When AgSO4 [I-4] is calculated with rMS-RPBEl (remark: doubtful: it relaxed to a cell whose proportions differ from the given one's by over 8%), the computed band-gap energy is 0.00 eV.